Simulation summary

- Cu2CdGeTe4 in I-42m, neutral Ge vacancy: r2SCAN+rVV10 total magnetic moment difference (cell with one vacancy minus perfect cell) 0.00 μ_B
- HgCd2O3 in Immm, neutral Cd monovacancy: r2SCAN total magnetic moment difference (cell with one vacancy minus perfect cell) 0.00 μ_B